compound; system; method; remark; result
Si–O bond cleavage in Si(OSiH3)3-OSiH3 (a cluster model of SiO2) by H2F3⁻ in aqueous solution; 3 further explicit waters, etchant at 1 mol/L, associative path; LC-ωPBE-D3(BJ)/SMD//B3LYP-D4; "this method missed its lab check; the change with temperature is unreliable"; log10 of the Eyring rate per bond in s⁻¹ (80 °C, 1 mol/L of etchant) 1.8
the aqueous cleavage of the Zn-O bond of Zn(OH)(H2O)2-OZn(OH)(H2O)2 (a cluster model of an oxide of In, Ga, Zn or Sn, such as IGZO or ITO) by HO2⁻ (keeping its O-O bond); 3 further explicit waters, etchant at 1 mol/L, a path on which the metal first binds the new group; r2SCAN-D4/SMD//B3LYP-D4; "this method missed its lab check; the change with temperature is unreliable; the metal has fewer neighbors than in many solids, so may react far more easily than its film; the metal may hold too few waters; ωB97M-V's barriers on metals are below measured ones; forms with a further bridge, which can be much lower, were left out"; log10 of the Eyring rate per bond in s⁻¹ (80 °C, 1 mol/L of etchant) 8.8
H2O2 cleavage of the Al-N bond in AlF2(H2O)-NHAl(OH)2(H2O), a cluster model of AlN, in aqueous solution, with the O-O bond of H2O2 left intact; 3 further explicit waters, etchant at 1 mol/L, a path on which the metal first binds the new group; LC-ωPBE-D3(BJ)/SMD//B3LYP-D4; "this method missed its lab check; the change with temperature is unreliable; the metal has fewer neighbors than in many solids, so may react far more easily than its film; the metal may hold too few waters; ωB97M-V's barriers on metals are below measured ones; forms with a further bridge, which can be much lower, were left out"; log10 of the Eyring rate per bond in s⁻¹ (80 °C, 1 mol/L of etchant) 3.4
aqueous cleavage of the Si-O bond of Si(OH)3-OSO2OH (a cluster model of SiO2 in sulfuric acid) by H3PO4 with H3O⁺; 3 further explicit waters, etchant at 1 mol/L, its parts already together, associative path; LC-ωPBE-D3(BJ)/SMD//B3LYP-D4; "this method missed its lab check; the change with temperature is unreliable"; "log10 of the Eyring rate per bond in s⁻¹ (80 °C, 1 mol/L of preassociated etchant) 6.2; log10 of the Eyring rate per bond in s⁻¹ (160 °C, 1 mol/L of preassociated etchant) 5.9"
cleavage of Si-O in Si(CH2CH2CF3)(OH)2-OSiH3(aq) under acid hydrolysis by H3O⁺, cluster model of a low-k dielectric film or silane monolayer; 3 further explicit waters, etchant at 1 mol/L, associative path; LC-ωPBE-D3(BJ)/SMD//B3LYP-D4; "this method missed its lab check; the change with temperature is unreliable; probably too high, as the hydronium must stay beside the bond"; "log10 of the Eyring rate per bond in s⁻¹ (80 °C, 1 mol/L of etchant) -3.5; log10 of the Eyring rate per bond in s⁻¹ (160 °C, 1 mol/L of etchant) -2.6"
the aqueous cleavage of the Zn-O bond of Zn(OH)(H2O)2-OIn(OH)2(H2O) (a cluster model of an oxide of In, Ga, Zn or Sn, such as IGZO or ITO) by H3PO4; 3 further explicit waters, etchant at 1 mol/L, a path on which the metal first binds the new group; ωB97M-V/C-PCM//B3LYP-D4; "this method missed its lab check; the change with temperature is unreliable; a lower path may exist; the metal has fewer neighbors than in many solids, so may react far more easily than its film; the metal may hold too few waters; ωB97M-V's barriers on metals are below measured ones; forms with a further bridge, which can be much lower, were left out"; "log10 of the Eyring rate per bond in s⁻¹ (80 °C, 1 mol/L of etchant) 6.5; log10 of the Eyring rate per bond in s⁻¹ (160 °C, 1 mol/L of etchant) 7.6"
aqueous reaction Si(OH)F2-NHSiH3 + H2PO4⁻ (Si–N scission, SiN_x cluster model); 3 further explicit waters, etchant at 1 mol/L, associative path; LC-ωPBE-D3(BJ)/SMD//B3LYP-D4; "this method missed its lab check; the change with temperature is unreliable; ωB97M-V's Si-N barriers are far below those from measured etch rates"; "log10 of the Eyring rate per bond in s⁻¹ (80 °C, 1 mol/L of etchant) 8.8; log10 of the Eyring rate per bond in s⁻¹ (160 °C, 1 mol/L of etchant) 7.5"
cleavage of the Si–N bond by HF in water for the SiF3-N(CH3)SiH3 cluster model of SiCN; 3 further explicit waters, etchant at 1 mol/L, associative path; ωB97M-V/C-PCM//B3LYP-D4; "this method missed its lab check; the change with temperature is unreliable; ωB97M-V's Si-N barriers are far below those from measured etch rates"; log10 of the Eyring rate per bond in s⁻¹ (80 °C, 1 mol/L of etchant) 4.5
aqueous cleavage of the Si-O bond of Si(OH)3-OGe(OH)3 (a cluster model of SiGe's oxide) by OH⁻ with N(CH3)4⁺; 3 further explicit waters, etchant at 1 mol/L, its parts already together, associative path; r2SCAN-D4/SMD//B3LYP-D4; "this method missed its lab check; the change with temperature is unreliable"; log10 of the Eyring rate per bond in s⁻¹ (80 °C, 1 mol/L of preassociated etchant) 6.1
aqueous acid etch step on an oxidized Zr nitride surface (cluster ZrF3-NHZr(OH)3, Zr-N bond hydrolyzed with H3O⁺); 3 further explicit waters, etchant at 1 mol/L, hydrolysis; PBE0-D3(BJ)/SMD//B3LYP-D4; "this method missed its lab check; the change with temperature is unreliable; the metal has fewer neighbors than in many solids, so may react far more easily than its film; the metal may hold too few waters; ωB97M-V's barriers on metals are below measured ones; forms with a further bridge, which can be much lower, were left out"; "log10 of the Eyring rate per bond in s⁻¹ (80 °C, 1 mol/L of etchant) 4.0; log10 of the Eyring rate per bond in s⁻¹ (160 °C, 1 mol/L of etchant) 5.7"
hydrolysis of the Si–O bond in the SiO2 cluster model Si(OH)2F-OSiH3 by H2O in aqueous solution; 2 further explicit waters, in pure water, associative path; DLPNO-CCSD(T)/CBS//B3LYP-D4 plus ωB97M-V/SMD solvation; "this method missed its lab check; the change with temperature is unreliable"; "log10 of the Eyring rate per bond in s⁻¹ (80 °C, in pure water) 0.2; log10 of the Eyring rate per bond in s⁻¹ (160 °C, in pure water) 0.7"
oxidation of the Si-Si bond in the Si(OH)3-Si(OH)3 cluster (a model for silicon) by H2O2 in aqueous medium; 3 further explicit waters, etchant at 1 mol/L, multistep oxidation; LC-ωPBE-D3(BJ)/SMD//B3LYP-D4; "this method missed its lab check; the change with temperature is unreliable"; log10 of the Eyring rate per bond in s⁻¹ (80 °C, 1 mol/L of etchant) -5.0